Compound & Space group & Case & Functional & Remark & Result \\
\hline
RhCu$_4$Ag$_4$ & I4/mmm & - & hybrid DFT (HSE06) & - & volume 14.7 Å³/atom \\
MoO$_2$Cl$_2$ & - & nitrogen dopant on an oxygen site (N$_{\mathrm{O}}$) (site 2 of 2) in a sheet, 25% N substitution & DFT (PBEsol) & - & net spin moment of the cell 1 μB; largest spin moment on one atom 0.369 μB \\
Al5AsSb4 & I-4 & neutral H interstitial, 40-atom cell & HSE12 & - & calculated widest gap near the Fermi level 0.934 eV; calculated gap between filled and empty levels 0.848 eV; net spin moment of the cell 1 μB; largest spin moment on one atom 0.340 μB \\
SrCa$_3$Ir$_2$Au$_2$In$_8$ & Cm & - & PET-OMat-S (machine-learned potential) & - & transverse speed of sound in a polycrystal 1.628 km/s; elastic Debye temperature 188.0 K \\
MnPd$_{14}$Ag & P4/mmm & neutral interstitial oxygen (O$_{\mathrm{i}}$), 32-site supercell, all Δμ = 0 relative to the elemental phases & optPBE-vdW & doubtful: it includes the strain energy of another functional's geometry & formation energy 0.88 eV \\
ZrNi$_4$In & F$\bar{4}$3m & - & DFT (r2SCAN) & - & density of states within about 0.4 eV of the Fermi level 0.799 states/eV per atom \\
BaYMn$_4$P$_4$ & P4/mmm & antimony dopant on a phosphorus site (Sb$_{\mathrm{P}}$) (4-fold site), site fraction 1/16 & DFT (r2SCAN) & - & lattice constant a 3.777 Å; lattice constant c 11.93 Å; mean distance from the doped site to its 4 nearest neighbours 2.562 Å; change in volume per atom 2.092 % \\
MgMnSn & P4/nmm & Zn substituting for Mg, 1 in 8 & GAM & - & density of states within about 0.4 eV of the Fermi level 0.573 states/eV per atom; spin polarisation near the Fermi level -38.54 %; net spin moment of the cell 30.01 μB; largest spin moment on one atom 3.799 μB \\